Calculated properties

Crystal, Symmetry, Functional, Cell volume per atom [A^3/atom]
MgRuO4, "I41/a, no. 88", r2SCAN, 10.6